DFT results

formula & space group & method & remark & E$_f$ [eV atom⁻¹] \\
\hline
GaAlP$_2$ & R3m, rhombohedral & PET-OMat-S (machine-learned potential) & - & -0.52 \\
Mg3HgTe4 & P-43m & MACE-MPA-0 (machine-learned potential) & - & -0.71 \\
Ca2Pd2Si & Immm & rev-vdW-DF2 & doubtful: it includes the strain energy of another functional's geometry & -0.77 \\
LaRhAs & P6$_3$/mmc, hexagonal & rev-vdW-DF2 & - & -1.08 \\